O-vacancy defect near the interface of an amorphous La$_{2}$O$_{3}$ film on amorphous SiO$_{2}$, d = 1.5 Å from interface 2 into a-La$_{2}$O$_{3}$, local coordination 4 × La / r²SCAN (remark: one site in one model; shallow levels aren't counted; a nearby site is lower; a lower state of another sort isn't counted; a lower structure may be missing) / stable charge with the Fermi level at the VBM of amorphous La2O3: 2 e / stable charge with the Fermi level at the CBM of amorphous La2O3: 0.00 e